| compound | case | theory | remark | relative band velocity at E_F (doped/undoped, with the dopant-array band-folding correction) | retained spectral weight (unfolded band, Fermi surface) [%] | site-projected band weight on C (Fermi surface) [%] | band weight on replaced host atom (undoped, at FS) [%] |
|---|---|---|---|---|---|---|---|
| InN (P63mc) with C on 2.78% of the In sites (8.9×10²⁰ cm⁻³) | periodic array of neutral dopants, at the undoped r2SCAN lattice, site symmetry m, no spin-orbit coupling | TASK on r2SCAN geometries | not checked against measurements | 0.87 | 77 | 2.6 | 1.1 |